When Mg5ZnS6 [P4/mmm] is calculated with MACE-MPA-0 (machine-learned potential), the formation enthalpy is -1.27 eV per atom.

When trigonal SnSi4C3Ge2 [#156] is calculated with DFT (LDA) (remark: doubtful: it includes the strain energy of another functional's geometry), the formation enthalpy is 0.12 eV per atom.

When orthorhombic TiHfSiGe [#47] is calculated with r2SCAN+rVV10 (remark: doubtful: it includes the strain energy of another functional's geometry), the formation enthalpy is -0.48 eV per atom.

We ran DFT-PBEsol on rhombohedral TiSn3S8 [#166] and found that its formation enthalpy is -0.62 eV per atom.

We ran DFT-PBEsol on orthorhombic CdZnHf4O10 [#38] and found that its formation enthalpy is -3.01 eV per atom.

When fluorite-type SnO2 is calculated with DFT-PBE, the formation enthalpy is -1.40 eV per atom. In experiments on SnO2 (tetragonal, P42/mnm), the formation enthalpy is -577.6 kJ/mol (298.15 K).

We ran MACE-MPA-0 (machine-learned potential) on orthorhombic LaNbO4 [#26] and found that its formation enthalpy is -3.02 eV per atom.

We ran PET-OMat-S (machine-learned potential) on monoclinic Ta8Nb2C5 [#12] and found that its formation enthalpy is -0.61 eV per atom.

We ran DFT-PBEsol on tetragonal LiAgTe [#129] and found that its formation enthalpy is -0.45 eV per atom.

We ran DFT-PBE on orthorhombic GeZr3O8 [#38] and found that its formation enthalpy is -2.84 eV per atom.

When trigonal Mg4MnO5 [#156] is calculated with PBE+U, the formation enthalpy is -2.78 eV per atom.

When cubic AuScZn2 [#225] is calculated with DFT (LDA), the formation enthalpy is -0.54 eV per atom.